DFT results

With MACE-MPA-0 (machine-learned potential), we obtain for TiTaSiGe(100) (space group No. 59) (thickness t = 5.4 Å) a specific surface energy of 1.89 J m-2.

Calculations on the (001) surface of Zn2Te3O8 (space group C2/c) (17.3 Å film) with MACE-MPA-0 (machine-learned potential) yield a specific surface energy of 0.34 J m-2.

Calculations on the (001) surface of tetragonal WSi2 (space group I4/mmm) (15.7 Å film) with WC (remark: doubtful: it includes the strain energy of another functional's geometry) yield a specific surface energy of 2.74 J m-2.

With GGA-PBEsol, we obtain for the (11-20) surface of GaAlNAs (space group P3m1) (7.0 Å film) a specific surface energy of 0.11 J m-2.

Calculations on the (010) surface of CrFeAs2 (space group Pmc21) (12.1 Å film) with SevenNet-l3i5 (machine-learned potential) yield a specific surface energy of 1.75 J m-2.

Calculations on the (10-10) surface of HfRe2 (space group P63/mmc) (13.6 Å film) with r²SCAN (remark: doubtful: it includes the strain energy of another functional's geometry) yield a specific surface energy of 3.01 J m-2.

Calculations on Na₂ZnGeO₄(010) (space group No. 12) (thickness t = 4.5 Å) with SevenNet-l3i5 (machine-learned potential) yield a specific surface energy of 0.93 J m-2.

Calculations on RhCo₂(010) (space group No. 71) (thickness t = 9.0 Å) with GGA-PBE yield a specific surface energy of 2.31 J m-2.

With MACE-MPA-0 (machine-learned potential), we obtain for FeSeS(100) (space group No. 31) (thickness t = 8.6 Å) a specific surface energy of 0.94 J m-2.

Calculations on TiTaC₂(101̄0) (space group No. 166) (thickness t = 5.4 Å) with PET-OMat-S (machine-learned potential) yield a specific surface energy of 3.50 J m-2.

Calculations on w-BN(112̄0) (thickness t = 6.4 Å) with LDA (remark: doubtful: it includes the strain energy of another functional's geometry) yield a specific surface energy of 2.83 J m-2.

With PBE+D3(BJ), we obtain for c-Na₃PS₄(001) (thickness t = 13.8 Å) (remark: doubtful: it includes the strain energy of another functional's geometry) a specific surface energy of 0.49 J m-2.